According to r2SCAN meta-GGA, TiN [R3m] has an interband ε2 (0.5 eV) of 11, an interband ε2 (0.75 eV) of 31, an interband ε2 (1 eV) of 57, an interband ε2 (1.25 eV) of 41, an interband ε2 (1.5 eV) of 38 and an interband ε2 (2 eV) of 17.

According to r2SCAN meta-GGA, Zr2SbAs [P63/mmc] has an interband ε2 (0.5 eV) of 51, an interband ε2 (0.75 eV) of 39, an interband ε2 (1 eV) of 33, an interband ε2 (1.25 eV) of 28, an interband ε2 (1.5 eV) of 21 and an interband ε2 (2 eV) of 17.

At the r²SCAN+rVV10 level, Ba6Pt2P [C2/m, No. 12] shows an interband ε2 (0.5 eV) of 28, an interband ε2 (0.75 eV) of 24, an interband ε2 (1 eV) of 17, an interband ε2 (1.25 eV) of 13, an interband ε2 (1.5 eV) of 7.7 and an interband ε2 (2 eV) of 5.9.

According to r2SCAN meta-GGA, ZrFePt2 [I4/mmm, No. 139] has an interband ε2 (3 eV) of 16 and an interband ε2 (5 eV) of 10.

According to r2SCAN meta-GGA, V6GaSi [Pm-3, No. 200] has an interband ε2 (3 eV) of 21 and an interband ε2 (5 eV) of 9.1.

According to r2SCAN meta-GGA, Zr5TaC6 [C2/m, No. 12] has an interband ε2 (3 eV) of 12 and an interband ε2 (5 eV) of 11.

At the r2SCAN meta-GGA level, Au3In2Sn [P2_1/m, No. 11] shows an interband ε2 (3 eV) of 4.9 and an interband ε2 (5 eV) of 3.5.

At the r2SCAN meta-GGA level, Ni9RuAl2 [P4/mmm, No. 123] shows an interband ε2 (3 eV) of 12 and an interband ε2 (5 eV) of 6.0.

At the r2SCAN meta-GGA level, ordered Ag3In0.2Al0.8 [P4/mmm, No. 123] shows an interband ε2 (3 eV) of 6.5 and an interband ε2 (5 eV) of 4.3.

According to r2SCAN meta-GGA, HfNiCu [Cmmm] has an interband ε2 (0.5 eV) of 18, an interband ε2 (0.75 eV) of 15, an interband ε2 (1 eV) of 14, an interband ε2 (1.25 eV) of 13, an interband ε2 (1.5 eV) of 13 and an interband ε2 (2 eV) of 16.

According to r2SCAN meta-GGA, SrAu2Zn3 [P6/mmm, No. 191] has an interband ε2 (0.5 eV) of 95, an interband ε2 (0.75 eV) of 38, an interband ε2 (1 eV) of 24, an interband ε2 (1.25 eV) of 15, an interband ε2 (1.5 eV) of 14 and an interband ε2 (2 eV) of 11.

At the r2SCAN meta-GGA level, orthorhombic iridium monosilicide shows an interband ε2 (0.5 eV) of 7.8, an interband ε2 (0.75 eV) of 5.6, an interband ε2 (1 eV) of 5.8, an interband ε2 (1.25 eV) of 6.4, an interband ε2 (1.5 eV) of 6.1 and an interband ε2 (2 eV) of 7.7.

According to r2SCAN meta-GGA, Ag4ZnGa4 [I4/mmm, No. 139] has an interband ε2 (0.5 eV) of 100, an interband ε2 (0.75 eV) of 106, an interband ε2 (1 eV) of 80, an interband ε2 (1.25 eV) of 59, an interband ε2 (1.5 eV) of 46 and an interband ε2 (2 eV) of 22.

According to r2SCAN meta-GGA, YIrB [P-6m2, No. 187] has an interband ε2 (0.5 eV) of 18, an interband ε2 (0.75 eV) of 29, an interband ε2 (1 eV) of 26, an interband ε2 (1.25 eV) of 19, an interband ε2 (1.5 eV) of 14 and an interband ε2 (2 eV) of 10.

At the r2SCAN meta-GGA level, SrCuSn [P-6m2, No. 187] shows an interband ε2 (3 eV) of 6.4 and an interband ε2 (5 eV) of 4.9.

According to r2SCAN meta-GGA, SrAg4Ga [Cmmm, No. 65] has an interband ε2 (0.5 eV) of 41, an interband ε2 (0.75 eV) of 32, an interband ε2 (1 eV) of 27, an interband ε2 (1.25 eV) of 14, an interband ε2 (1.5 eV) of 11 and an interband ε2 (2 eV) of 9.2.